DFT results

When ordered SiS1.5Se0.5 in Fmm2, #42 (under 12 GPa) is calculated with vdW-DF3-opt2, the DOS within ~0.2 eV of EF is 0.370 states/eV per atom. We ran LAK on Ag5HfMg4 in P4/mmm, #123 and found that its DOS within ~0.2 eV of EF is 0.450 states/eV per atom. When Ag2F3 in R-3c, #167 (initialized in the R-3c phase) is calculated with MGGAC, the DOS within ~0.2 eV of EF is 0.441 states/eV per atom. We ran AM05 on InAg4 in R-3m, #166 and found that its DOS within ~0.2 eV of EF is 0.277 states/eV per atom. When In2Hf2C in R-3m, #166 (biaxially strained by +3% in the (0001) plane) is calculated with r2SCAN, the DOS within ~0.2 eV of EF is 0.333 states/eV per atom, the energy difference ΔE with respect to the unstrained lattice is 26.34 meV atom⁻¹ and the mean in-plane stress (negative in compression) is 6.864 GPa. When CoAsS3 in C2/m, #12 is calculated with rev-vdW-DF2, the DOS within ~0.2 eV of EF is 0.062 states/eV per atom. When CoFeLa in Imma, #74 is calculated with PBEsol (remark: doubtful: it relaxed to a cell whose proportions differ from the given one's by over 8%), the DOS within ~0.2 eV of EF is 1.073 states/eV per atom, the degree of spin polarisation around EF is -45.73 % and the maximum site-projected spin moment is 1.904 Bohr magnetons. When NiAu5P in P4/mmm, #123 is calculated with PBEsol, the DOS within ~0.2 eV of EF is 0.603 states/eV per atom, the Hill shear modulus is 28.57 GPa, the Hill Young's modulus EH is 80.53 GPa, the elastic stiffness c11 is 186.7 GPa, the elastic stiffness c12 is 130.0 GPa and the elastic stiffness c13 is 135.0 GPa.